Relaxed structures from a DFT study of interstitial C near the interface of Al2O3 on 4H-SiC(0001)

They can include metastable forms and reference structures, such as a clean host or a free molecule. Learned potentials proposed many of the starting structures, and made any amorphous part.

A periodic cell (Al50C76H4O81Si75, charge +2), relaxed in HSE06:
286
Lattice="11.0974 0 0 -0.4268 11.0892 0 0.2194 0.2714 24.2736" pbc="T T T"
C 8.177 0.79 0.117
C 5.593 9.622 0.146
C 10.325 3.075 0.225
C 7.313 3.735 0.21
C 4.282 4.418 0.165
C 6.492 6.644 0.189
C 0.451 8.197 0.202
C 8.716 8.912 0.183
C 2.589 10.479 0.245
C 0.067 0.089 0.271
C 5.174 1.51 0.318
C 3.434 7.508 0.26
C 2.218 2.328 0.366
C 1.292 5.224 0.365
C 9.462 5.969 0.427
Si 4.743 6.165 0.699
Si 6.949 8.405 0.668
Si 6.486 0.258 0.782
Si 8.607 2.513 0.783
Si 5.61 3.26 0.836
Si 3.917 9.217 0.842
Si 9.012 10.68 0.824
Si 0.462 1.835 0.874
Si 7.731 5.437 0.882
Si 1.709 7.003 0.856
Si 0.879 9.892 0.863
Si 3.49 1.065 0.977
Si 2.637 4.045 0.991
Si 10.707 4.729 1.048
Si 9.927 7.692 0.962
C 7.002 8.458 2.562
C 6.467 0.289 2.722
C 8.597 2.516 2.724
C 4.746 6.21 2.666
C 3.906 9.2 2.745
C 9.044 10.671 2.734
C 3.475 1.045 2.831
C 0.496 1.801 2.775
C 5.6 3.263 2.755
C 2.623 4.02 2.846
C 7.729 5.465 2.785
C 1.76 6.96 2.779
C 9.902 7.703 2.825
C 0.93 9.92 2.767
C 10.717 4.735 2.885
Si 5.28 7.96 2.98
Si 7.341 10.169 3.317
Si 1.754 0.554 3.412
Si 9.874 1.305 3.38
Si 6.891 2.022 3.358
Si 3.91 2.779 3.43
Si 8.994 4.226 3.426
Si 6.017 4.987 3.376
Si 3.049 5.752 3.399
Si 8.187 7.197 3.351
Si 2.192 8.683 3.394
Si 10.309 9.439 3.398
Si 4.345 10.901 3.406
Si 0.908 3.506 3.454
Si 0.066 6.468 3.451
C 5.565 8.026 4.826
C 7.311 10.179 5.245
C 1.741 0.552 5.308
C 9.857 1.305 5.287
C 6.865 2.013 5.273
C 3.886 2.77 5.322
C 0.884 3.497 5.334
C 8.983 4.239 5.315
C 5.993 4.993 5.298
C 2.995 5.708 5.31
C 0.048 6.457 5.332
C 8.18 7.19 5.269
C 2.125 8.682 5.306
C 10.274 9.436 5.294
C 4.3 10.886 5.316
C 4.702 7.824 5.707
Si 6.441 0.299 5.926
Si 3.438 1.059 5.944
Si 0.459 1.778 5.947
Si 8.563 2.516 5.932
Si 5.6 3.236 5.934
Si 7.716 5.473 5.935
Si 9.889 7.702 5.929
Si 0.854 9.935 5.943
Si 9.02 10.685 5.918
Si 2.575 3.966 5.955
Si 10.697 4.731 5.951
Si 1.73 6.949 5.968
Si 7.107 8.502 5.963
Si 4.634 5.964 6.09
Si 3.652 9.336 6.098
C 6.428 0.291 7.801
C 3.439 1.045 7.825
C 0.458 1.773 7.826
C 8.552 2.516 7.816
C 5.592 3.26 7.819
C 2.594 3.994 7.838
C 10.698 4.733 7.828
C 7.717 5.484 7.806
C 1.738 6.947 7.841
C 9.844 7.706 7.8
C 6.836 8.429 7.79
C 0.882 9.908 7.825
C 8.982 10.659 7.798
C 4.714 6.18 7.905
C 3.83 9.202 7.917
Si 5.156 1.533 8.447
Si 10.261 3 8.449
Si 8.122 0.792 8.453
Si 2.163 2.273 8.475
Si 7.296 3.771 8.474
Si 4.297 4.445 8.513
Si 1.305 5.216 8.484
Si 9.424 5.983 8.454
Si 6.447 6.69 8.477
Si 3.422 7.441 8.514
Si 0.451 8.179 8.471
Si 8.57 8.936 8.457
Si 5.573 9.677 8.483
Si 2.553 10.446 8.528
Si 10.695 11.135 8.453
C 8.096 0.783 10.338
C 5.155 1.547 10.309
C 10.249 2.985 10.319
C 9.435 6.003 10.316
C 6.443 6.707 10.343
C 8.549 8.939 10.317
C 10.703 11.114 10.326
C 2.175 2.279 10.375
C 7.301 3.8 10.379
C 4.306 4.473 10.379
C 1.307 5.202 10.38
C 3.43 7.44 10.385
C 0.46 8.162 10.352
C 5.566 9.651 10.366
C 2.576 10.433 10.402
Si 0.448 1.76 10.916
Si 8.534 2.505 10.916
Si 8.974 10.66 10.923
Si 6.385 0.291 10.993
Si 3.469 1.073 10.993
Si 5.609 3.257 10.954
Si 2.597 3.998 10.986
Si 10.661 4.724 10.951
Si 7.766 5.548 11.047
Si 4.746 6.216 10.972
Si 1.723 6.918 10.997
Si 9.834 7.721 10.972
Si 6.853 8.423 11.009
Si 3.856 9.168 10.984
Si 0.874 9.878 10.982
H 0.472 1.712 12.387
O 10.54 4.662 12.527
H 4.738 6.197 12.458
O 9.057 10.74 12.547
O 6.158 0.327 12.61
O 8.42 2.445 12.567
O 5.603 3.187 12.614
O 1.806 6.872 12.648
O 9.725 7.902 12.613
O 6.89 8.3 12.6
O 3.754 9.258 12.622
O 0.859 9.662 12.613
O 3.624 1.163 12.657
O 2.758 4.013 12.654
O 7.961 5.739 12.66
Al 4.239 10.823 13.496
Al 4.005 2.898 13.592
Al 8.091 7.437 13.565
Al 9.367 4.083 13.696
Al 1.98 8.471 13.711
Al 10.169 9.423 13.711
Al 9.564 1.032 13.769
Al 6.905 2.375 13.78
Al 2.546 5.413 13.966
O 10.333 2.603 14.136
O 10.49 11.111 14.404
O 7.954 1.03 14.604
O 5.147 1.954 14.649
O 7.747 3.78 14.595
O 8.687 8.914 14.615
O 2.702 10.141 14.601
O 3.931 4.392 14.74
O 2.868 7.079 14.732
O 0.456 8.733 14.79
O 2.036 1.697 14.875
Al 1.099 11.076 14.888
O 1.257 4.552 14.97
Al 0.704 2.807 15.071
O 9.77 5.215 15.066
O 5.139 10.473 15.144
O 7.631 6.823 15.241
Al 7.953 5.145 15.739
Al 6.683 11.179 15.78
Al 0.137 5.492 15.998
Al 3.817 9.618 16.073
Al 8.152 8.385 16.224
Al 4.751 1.374 16.258
Al 4.451 4.394 16.425
Al 2.847 7.164 16.492
O 10.957 2.394 16.639
O 0.987 6.882 16.649
Al 0.379 8.608 16.617
O 0.588 10.688 16.619
O 6.241 4.38 16.757
O 4.53 8.011 16.819
O 2.31 8.885 16.847
O 6.41 1.377 16.899
O 7.37 10.015 16.893
O 3.472 11.123 17.033
O 4.062 2.775 17.138
O 9.707 8.449 17.155
O 8.893 5.077 17.329
O 3.264 5.537 17.266
Al 0.236 0.952 17.57
O 0.347 4.701 17.645
Al 6.858 2.947 17.688
O 7.298 7.453 17.711
Al 10.038 3.574 17.757
Al 1.917 10.446 17.858
O 8.535 2.626 18.089
Al 5.637 7.786 18.188
O 1.846 1.104 18.384
Al 1.883 5.174 18.403
Al 8.662 6.503 18.359
O 9.657 11.222 18.538
Al 3.28 2.119 18.575
O 0.588 9.07 18.608
Al 7.127 10.317 18.674
O 5.549 9.486 18.878
Al 9.906 9.097 18.97
O 10.636 2.612 19.235
O 2.383 3.563 19.2
Al 9.156 1.46 19.395
O 6.18 3.46 19.354
O 9.833 7.262 19.432
O 2.698 9.994 19.351
O 4.604 1.195 19.476
O 5.37 6.454 19.495
O 7.373 0.813 19.56
O 8.192 9.308 19.605
Al 4.31 10.479 19.646
O 1.701 6.434 19.679
O 8.146 5.537 19.771
Al 1.784 8.416 19.821
Al 6.493 5.117 19.922
Al 1.019 2.839 20.102
Al 5.936 2.044 20.437
O 3.38 8.118 20.604
Al 9.442 6.302 20.919
O 10.228 9.718 20.919
O 1.529 1.374 21.039
Al 4.434 6.877 21.019
O 9.627 1.16 21.203
O 0.692 4.174 21.196
Al 1.518 5.805 21.414
Al 8.546 9.198 21.383
O 4.518 10.326 21.415
Al 11.169 0.27 21.483
O 1.38 9.092 21.513
O 4.431 2.552 21.607
O 3.432 5.471 21.605
O -0.058 6.835 21.739
O 8.305 7.418 21.728
O 7.21 2.338 21.793
O 6.455 5.141 21.767
O 5.725 7.865 21.839
O 9.254 4.701 22.023
Al 3.042 9.33 22.009
O 7.291 10.349 21.972
Al 2.992 1.445 22.114
Al 8.264 0.942 22.362
Al 5.761 9.591 22.442
Al 7.665 3.956 22.504
Al 6.895 6.776 22.528
Al 0.023 8.514 22.508
Al 3.951 4.056 22.597
Al 10.848 4.213 22.728
O 2.776 10.966 23.033
O 0.423 0.386 23.138
O 3.532 8.076 23.135
O 9.432 9.181 23.087
O 2.625 2.809 23.191
O 1.236 5.257 23.231
H 5.36 1.784 23.498
H 9.731 6.278 23.612

A periodic cell (Al50C76H4O81Si75, charge +1, net moment 1 μB), relaxed in HSE06:
286
Lattice="11.0974 0 0 -0.4268 11.0892 0 0.2194 0.2714 24.2736" pbc="T T T"
C 8.178 0.791 0.119
C 5.593 9.623 0.14
C 10.326 3.075 0.228
C 7.313 3.736 0.214
C 4.282 4.417 0.161
C 6.494 6.644 0.188
C 3.434 7.503 0.242
C 0.454 8.194 0.207
C 8.722 8.913 0.174
C 2.589 10.476 0.237
C 0.068 0.09 0.271
C 5.176 1.51 0.321
C 2.218 2.327 0.369
C 1.294 5.223 0.369
C 9.463 5.969 0.43
Si 4.741 6.167 0.707
Si 6.953 8.407 0.669
Si 6.486 0.256 0.789
Si 8.606 2.514 0.79
Si 5.609 3.261 0.845
Si 3.914 9.212 0.838
Si 9.014 10.679 0.828
Si 0.463 1.835 0.881
Si 7.729 5.44 0.891
Si 1.715 7.001 0.861
Si 0.881 9.893 0.867
Si 3.492 1.061 0.98
Si 2.64 4.044 0.997
Si 9.927 7.692 0.969
Si 10.708 4.73 1.055
C 7.017 8.464 2.546
C 4.742 6.218 2.649
C 6.468 0.287 2.723
C 8.597 2.516 2.727
C 3.895 9.199 2.719
C 9.047 10.673 2.733
C 3.479 1.043 2.832
C 0.499 1.802 2.778
C 5.601 3.27 2.759
C 2.626 4.021 2.849
C 7.728 5.469 2.789
C 1.762 6.958 2.778
C 9.905 7.704 2.828
C 0.928 9.921 2.767
C 10.718 4.735 2.889
Si 5.291 7.973 3.018
Si 7.341 10.166 3.325
Si 1.758 0.552 3.415
Si 9.876 1.305 3.385
Si 6.888 2.022 3.363
Si 3.913 2.778 3.435
Si 8.992 4.229 3.43
Si 6.009 5.006 3.385
Si 3.059 5.756 3.405
Si 8.184 7.203 3.361
Si 2.197 8.683 3.395
Si 10.311 9.44 3.402
Si 4.346 10.883 3.409
Si 0.912 3.506 3.46
Si 0.069 6.47 3.455
C 5.611 8.048 4.78
C 1.746 0.55 5.31
C 9.865 1.308 5.29
C 6.866 2.014 5.277
C 3.889 2.764 5.325
C 0.889 3.495 5.338
C 8.985 4.238 5.319
C 5.992 5.001 5.306
C 2.997 5.7 5.314
C 0.057 6.454 5.334
C 8.211 7.191 5.275
C 2.12 8.682 5.305
C 10.281 9.438 5.298
C 7.338 10.19 5.25
C 4.305 10.872 5.317
C 4.721 7.813 5.702
Si 6.447 0.288 5.918
Si 3.449 1.045 5.941
Si 0.466 1.777 5.945
Si 8.565 2.515 5.93
Si 5.601 3.246 5.934
Si 10.701 4.73 5.949
Si 7.717 5.482 5.929
Si 9.898 7.701 5.928
Si 7.079 8.489 5.917
Si 0.864 9.928 5.941
Si 9.026 10.685 5.917
Si 2.583 3.97 5.953
Si 1.74 6.946 5.961
Si 4.642 6.019 6.096
Si 3.687 9.284 6.087
C 6.429 0.285 7.801
C 3.442 1.04 7.827
C 0.46 1.769 7.827
C 8.553 2.513 7.817
C 5.594 3.255 7.823
C 2.595 3.988 7.841
C 10.7 4.73 7.83
C 7.718 5.482 7.807
C 1.742 6.944 7.842
C 9.85 7.704 7.804
C 6.833 8.422 7.776
C 0.885 9.905 7.828
C 8.985 10.656 7.801
C 4.709 6.163 7.93
C 3.824 9.199 7.928
Si 8.122 0.786 8.448
Si 5.159 1.528 8.442
Si 10.263 2.996 8.445
Si 8.563 8.929 8.443
Si 2.166 2.269 8.471
Si 7.296 3.769 8.469
Si 4.299 4.442 8.516
Si 1.309 5.214 8.48
Si 9.424 5.981 8.45
Si 6.442 6.687 8.473
Si 3.428 7.436 8.516
Si 0.455 8.177 8.469
Si 5.569 9.666 8.475
Si 2.559 10.438 8.526
Si 10.697 11.129 8.45
C 8.096 0.779 10.338
C 5.157 1.541 10.31
C 10.249 2.982 10.32
C 9.437 5.999 10.316
C 6.446 6.702 10.347
C 8.547 8.934 10.312
C 10.703 11.111 10.327
C 2.174 2.275 10.376
C 7.303 3.796 10.379
C 4.306 4.462 10.388
C 1.309 5.199 10.381
C 3.43 7.434 10.393
C 0.463 8.16 10.356
C 5.566 9.644 10.368
C 2.575 10.432 10.408
Si 0.448 1.756 10.913
Si 8.535 2.5 10.91
Si 10.664 4.721 10.948
Si 8.973 10.655 10.917
Si 6.384 0.284 10.99
Si 3.469 1.069 10.992
Si 5.611 3.251 10.951
Si 2.598 3.993 10.985
Si 7.769 5.543 11.045
Si 4.747 6.208 10.971
Si 1.724 6.913 10.997
Si 9.834 7.719 10.966
Si 6.853 8.418 11.007
Si 3.855 9.164 10.982
Si 0.875 9.877 10.98
H 0.469 1.708 12.386
O 10.548 4.661 12.526
H 4.739 6.188 12.46
O 9.056 10.735 12.544
O 6.156 0.322 12.611
O 8.421 2.44 12.566
O 5.609 3.184 12.615
O 9.725 7.901 12.611
O 6.893 8.292 12.6
O 3.745 9.255 12.627
O 0.855 9.665 12.616
O 3.626 1.166 12.66
O 2.755 4.01 12.657
O 7.974 5.725 12.664
O 1.804 6.867 12.652
Al 4.235 10.823 13.491
Al 4.011 2.904 13.585
Al 8.096 7.433 13.561
Al 9.361 4.092 13.685
Al 1.984 8.476 13.704
Al 10.164 9.427 13.702
Al 9.558 1.038 13.758
Al 6.905 2.376 13.777
Al 2.543 5.417 13.958
O 10.326 2.609 14.136
O 10.479 11.115 14.405
O 7.951 1.031 14.604
O 7.745 3.78 14.596
O 8.689 8.91 14.616
O 2.701 10.144 14.604
O 5.145 1.96 14.652
O 3.931 4.397 14.74
O 2.868 7.083 14.734
O 0.458 8.747 14.791
O 2.023 1.689 14.883
Al 1.088 11.067 14.885
O 1.257 4.553 14.971
Al 0.698 2.807 15.066
O 9.769 5.218 15.063
O 5.136 10.476 15.145
O 7.629 6.823 15.24
Al 7.955 5.146 15.737
Al 6.679 11.183 15.779
Al 0.136 5.493 15.995
Al 3.813 9.621 16.073
Al 8.148 8.386 16.222
Al 4.746 1.377 16.258
Al 4.446 4.396 16.424
Al 2.843 7.167 16.492
O 10.95 2.401 16.637
O 0.981 6.887 16.643
Al 0.373 8.612 16.617
O 0.58 10.687 16.62
O 6.235 4.381 16.759
O 4.526 8.012 16.822
O 2.308 8.888 16.85
O 6.405 1.381 16.9
O 7.366 10.017 16.89
O 3.467 11.126 17.034
O 4.057 2.778 17.14
O 9.701 8.448 17.158
O 8.892 5.085 17.328
O 3.259 5.539 17.267
Al 0.229 0.957 17.565
O 0.345 4.706 17.645
Al 6.85 2.95 17.694
O 7.291 7.454 17.71
Al 10.034 3.58 17.757
Al 1.911 10.45 17.858
O 8.529 2.636 18.091
Al 5.63 7.788 18.196
O 1.84 1.109 18.377
Al 1.88 5.176 18.408
Al 8.658 6.51 18.36
O 9.646 11.232 18.528
Al 3.275 2.12 18.576
O 0.585 9.069 18.605
Al 7.125 10.32 18.673
O 5.544 9.492 18.874
Al 9.904 9.101 18.978
O 10.632 2.618 19.233
O 2.378 3.564 19.201
Al 9.149 1.466 19.396
O 6.173 3.465 19.359
O 9.831 7.263 19.434
O 2.687 10.008 19.356
O 4.601 1.198 19.474
O 5.365 6.46 19.504
O 7.371 0.817 19.554
O 8.185 9.305 19.601
Al 4.305 10.479 19.65
O 1.697 6.435 19.683
O 8.142 5.54 19.768
Al 1.781 8.417 19.822
Al 6.488 5.123 19.93
Al 1.012 2.843 20.105
Al 5.925 2.051 20.446
O 3.386 8.129 20.585
Al 9.438 6.302 20.923
O 10.224 9.736 20.893
O 1.524 1.377 21.033
Al 4.428 6.888 21.039
O 9.622 1.171 21.201
O 0.686 4.176 21.198
Al 1.517 5.803 21.421
Al 8.553 9.202 21.383
O 4.521 10.327 21.415
Al 11.162 0.275 21.485
O 1.374 9.079 21.512
O 4.423 2.553 21.605
O 3.428 5.47 21.602
O 11.036 6.831 21.741
O 8.305 7.422 21.726
O 7.205 2.341 21.792
O 6.456 5.146 21.77
O 5.729 7.874 21.839
O 9.251 4.702 22.021
Al 3.039 9.331 22.008
O 7.297 10.356 21.966
Al 2.981 1.446 22.118
Al 8.264 0.948 22.37
Al 5.768 9.599 22.445
Al 7.661 3.96 22.514
Al 6.896 6.783 22.535
Al 0.035 8.497 22.53
Al 3.945 4.056 22.605
Al 10.846 4.216 22.736
O 2.765 10.964 23.02
O 0.423 0.399 23.136
O 3.517 8.048 23.109
O 9.447 9.184 23.076
O 2.618 2.81 23.191
O 1.237 5.257 23.232
H 5.364 1.785 23.5
H 9.728 6.278 23.615

A periodic cell (Al50C76H4O81Si75, net moment 2 μB), relaxed in HSE06:
286
Lattice="11.0974 0 0 -0.4268 11.0892 0 0.2194 0.2714 24.2736" pbc="T T T"
C 8.182 0.791 0.122
C 5.596 9.623 0.145
C 10.329 3.074 0.231
C 7.316 3.737 0.219
C 4.285 4.418 0.167
C 6.496 6.645 0.196
C 3.438 7.501 0.248
C 0.462 8.19 0.215
C 8.729 8.912 0.17
C 2.596 10.472 0.248
C 0.074 0.089 0.271
C 5.179 1.51 0.324
C 2.221 2.325 0.375
C 1.298 5.222 0.375
C 9.467 5.968 0.433
Si 4.744 6.169 0.73
Si 6.958 8.408 0.681
Si 6.488 0.254 0.8
Si 8.609 2.514 0.799
Si 9.02 10.678 0.832
Si 0.467 1.833 0.888
Si 5.61 3.261 0.854
Si 7.732 5.442 0.902
Si 1.723 6.999 0.877
Si 3.922 9.205 0.86
Si 0.887 9.893 0.877
Si 3.497 1.059 0.988
Si 2.643 4.042 1.006
Si 9.931 7.693 0.977
Si 10.712 4.73 1.063
C 7.031 8.467 2.546
C 6.472 0.286 2.726
C 8.6 2.516 2.73
C 4.743 6.216 2.66
C 3.9 9.191 2.733
C 9.053 10.676 2.732
C 3.482 1.04 2.836
C 0.502 1.802 2.78
C 5.604 3.269 2.763
C 7.731 5.47 2.793
C 1.767 6.957 2.786
C 9.913 7.705 2.829
C 0.931 9.92 2.77
C 2.627 4.017 2.853
C 10.72 4.735 2.893
Si 5.308 7.968 3.084
Si 7.348 10.166 3.338
Si 1.761 0.55 3.421
Si 9.88 1.305 3.39
Si 6.889 2.021 3.368
Si 3.914 2.775 3.442
Si 8.993 4.231 3.436
Si 6.01 5.01 3.396
Si 3.062 5.753 3.424
Si 8.19 7.207 3.374
Si 2.201 8.682 3.415
Si 10.314 9.442 3.41
Si 4.35 10.875 3.42
Si 0.914 3.504 3.467
Si 0.075 6.471 3.463
C 5.697 8.072 4.813
C 1.746 0.551 5.314
C 9.873 1.316 5.292
C 6.864 2.017 5.279
C 3.888 2.757 5.329
C 0.881 3.485 5.342
C 8.984 4.239 5.321
C 5.987 5.008 5.308
C 2.972 5.658 5.321
C 0.067 6.45 5.338
C 8.253 7.189 5.279
C 2.083 8.694 5.314
C 10.274 9.446 5.302
C 7.368 10.223 5.254
C 4.305 10.864 5.321
C 4.657 7.797 5.651
Si 6.451 0.282 5.913
Si 3.455 1.034 5.94
Si 0.466 1.777 5.945
Si 8.565 2.516 5.928
Si 5.599 3.256 5.931
Si 10.701 4.73 5.947
Si 7.716 5.495 5.922
Si 9.911 7.699 5.928
Si 7.085 8.496 5.875
Si 0.853 9.929 5.943
Si 9.028 10.698 5.918
Si 2.574 3.958 5.954
Si 1.748 6.943 5.955
Si 4.618 6.06 6.063
Si 3.694 9.238 6.063
C 6.429 0.286 7.799
C 3.442 1.04 7.829
C 0.46 1.769 7.831
C 8.553 2.514 7.817
C 5.594 3.256 7.822
C 2.592 3.983 7.844
C 10.7 4.731 7.83
C 7.719 5.485 7.803
C 1.743 6.943 7.842
C 9.856 7.706 7.806
C 6.845 8.427 7.759
C 0.881 9.91 7.834
C 8.989 10.661 7.805
C 4.705 6.16 7.916
C 3.817 9.201 7.921
Si 8.12 0.785 8.443
Si 5.16 1.527 8.436
Si 10.263 2.997 8.441
Si 9.424 5.985 8.444
Si 6.436 6.697 8.448
Si 8.559 8.929 8.433
Si 2.167 2.267 8.469
Si 7.296 3.774 8.46
Si 4.299 4.449 8.503
Si 1.312 5.215 8.473
Si 3.434 7.438 8.5
Si 0.459 8.178 8.466
Si 5.568 9.656 8.452
Si 2.561 10.434 8.519
Si 10.696 11.13 8.451
C 8.095 0.779 10.338
C 5.157 1.541 10.308
C 10.249 2.983 10.32
C 9.438 6 10.314
C 6.447 6.703 10.335
C 8.549 8.935 10.31
C 10.702 11.113 10.33
C 2.174 2.274 10.379
C 7.304 3.797 10.375
C 4.306 4.462 10.382
C 1.31 5.199 10.38
C 3.43 7.434 10.387
C 0.465 8.162 10.358
C 5.565 9.643 10.36
C 2.575 10.434 10.408
Si 0.447 1.757 10.911
Si 8.534 2.501 10.903
Si 5.611 3.252 10.94
Si 10.665 4.723 10.944
Si 8.972 10.653 10.911
Si 6.382 0.281 10.982
Si 3.469 1.07 10.988
Si 2.6 3.994 10.976
Si 7.768 5.545 11.034
Si 4.748 6.209 10.958
Si 1.728 6.914 10.989
Si 9.835 7.722 10.959
Si 6.853 8.417 10.996
Si 3.854 9.162 10.971
Si 0.876 9.88 10.977
H 0.465 1.711 12.386
H 4.74 6.187 12.449
O 10.552 4.661 12.525
O 9.054 10.734 12.543
O 6.154 0.318 12.607
O 8.422 2.443 12.565
O 5.615 3.187 12.609
O 9.725 7.901 12.61
O 6.893 8.289 12.593
O 3.737 9.251 12.623
O 0.853 9.673 12.618
O 3.629 1.17 12.661
O 2.759 4.012 12.654
O 7.976 5.721 12.659
O 1.807 6.866 12.651
Al 4.231 10.821 13.48
Al 4.023 2.913 13.571
Al 8.096 7.432 13.551
Al 9.554 1.041 13.748
Al 9.357 4.095 13.673
Al 1.991 8.48 13.691
Al 10.157 9.431 13.692
Al 6.905 2.379 13.77
Al 2.543 5.42 13.946
O 10.32 2.612 14.137
O 10.465 11.115 14.411
O 7.948 1.034 14.602
O 7.743 3.782 14.596
O 8.688 8.908 14.614
O 2.702 10.141 14.604
O 5.148 1.973 14.654
O 3.931 4.401 14.737
O 2.869 7.084 14.732
O 0.461 8.761 14.788
O 2.009 1.671 14.892
Al 1.076 11.049 14.879
O 1.259 4.548 14.968
Al 0.695 2.801 15.062
O 9.77 5.217 15.06
O 5.131 10.483 15.144
O 7.629 6.822 15.237
Al 7.962 5.148 15.732
Al 6.676 11.186 15.777
Al 0.138 5.489 15.99
Al 3.81 9.622 16.07
Al 8.146 8.386 16.218
Al 4.742 1.377 16.252
Al 4.443 4.394 16.421
Al 2.84 7.166 16.488
O 10.946 2.404 16.639
O 0.976 6.889 16.633
Al 0.37 8.614 16.613
O 0.574 10.678 16.622
O 6.229 4.379 16.764
O 4.524 8.012 16.823
O 2.307 8.886 16.85
O 6.401 1.382 16.901
O 7.362 10.018 16.887
O 3.464 11.126 17.033
O 4.05 2.775 17.138
O 9.698 8.448 17.159
O 8.895 5.089 17.326
O 3.255 5.538 17.267
Al 0.226 0.954 17.557
O 0.346 4.708 17.644
Al 6.845 2.95 17.698
O 7.287 7.454 17.708
Al 10.034 3.582 17.759
Al 1.909 10.446 17.858
O 8.526 2.643 18.094
Al 5.627 7.789 18.2
O 1.835 1.105 18.373
Al 1.881 5.173 18.412
Al 8.656 6.513 18.361
O 9.637 11.238 18.519
Al 3.271 2.114 18.576
O 0.586 9.065 18.606
Al 7.126 10.321 18.672
O 5.542 9.494 18.874
Al 9.904 9.103 18.984
O 10.629 2.625 19.237
O 2.374 3.56 19.2
Al 9.147 1.469 19.398
O 6.168 3.468 19.364
O 9.832 7.262 19.436
O 2.687 10.007 19.356
O 4.6 1.197 19.475
O 5.363 6.465 19.512
O 7.372 0.817 19.55
O 8.181 9.3 19.598
O 1.698 6.432 19.685
Al 4.304 10.478 19.657
O 8.14 5.541 19.767
Al 1.778 8.419 19.829
Al 6.485 5.127 19.937
Al 1.009 2.844 20.112
Al 5.916 2.057 20.456
O 3.382 8.128 20.592
Al 9.438 6.302 20.927
O 10.22 9.751 20.87
O 1.525 1.376 21.032
Al 4.427 6.893 21.057
O 9.621 1.175 21.203
O 0.687 4.176 21.203
Al 1.521 5.801 21.429
Al 8.559 9.204 21.384
O 4.523 10.324 21.419
Al 11.161 0.275 21.488
O 1.37 9.082 21.519
O 4.42 2.551 21.608
O 3.431 5.466 21.603
O -0.057 6.831 21.741
O 8.306 7.423 21.727
O 7.205 2.344 21.793
O 6.46 5.15 21.773
O 5.735 7.878 21.842
O 9.253 4.703 22.021
Al 3.038 9.329 22.023
O 7.301 10.358 21.965
Al 2.975 1.443 22.129
Al 8.266 0.951 22.378
Al 7.662 3.962 22.524
Al 6.899 6.787 22.548
Al 5.773 9.603 22.457
Al 3.945 4.056 22.618
Al 0.048 8.483 22.555
Al 10.847 4.22 22.746
O 2.769 10.96 23.025
O 0.432 0.407 23.135
O 3.517 8.034 23.11
O 9.463 9.186 23.068
O 2.616 2.81 23.194
O 1.241 5.261 23.235
H 5.367 1.783 23.504
H 9.729 6.278 23.618
